First-principles data

crystal, space group, functional, remark, heat of formation [eV/atom]
Mg4GeSn, R-3m, SCAN, doubtful: it includes the strain energy of another functional's geometry, -0.25
Pb5Si3, Cm, PET-OMAD-S (machine-learned potential), -, 0.43